Simulation summary

With HISS, we obtain for S-decorated O vacancy near the interface of amorphous Al2O3 on amorphous InGaZnO4 (at a depth of 0.6 Å in amorphous Al2O3 from interface 1) (remark: one site in one model; includes a wider rearrangement of the stack; the same calculation in HSE06 missed its lab check) a thermodynamic charge-state transition energy (+2/0) measured from the valence band top of amorphous InGaZnO4 of 2.65 eV. Calculations on an O vacancy with 2 added H near the a-SiO2/a-InGaZnO4 interface (model 2) (at a depth of 1.2 Å in amorphous InGaZnO4 from interface 1) with hybrid DFT (HSE06) (remark: one site in one model; one charge is only metastable; the glass itself may hold the carrier; the passivant doesn't stay bonded at the defect; the defect moves or rebonds away from this site; includes a wider rearrangement of the stack; an unsure charge correction; this method missed its lab check) yield a thermodynamic charge-state transition energy (+4/+2) measured from the valence band top of amorphous InGaZnO4 of 3.20 eV.